Computed values

Q: What does r²SCAN give for a substitutional W impurity at the Ti site in MAX-phase Ti2GaN (1 of 16 replaced)?
A: The ΔE_sub is 2.41 eV.